Al2SbBi [Pm], Pm order with 44% unlike pairs
functional: DFT-PBEsol
calculated band gap: 0.44 eV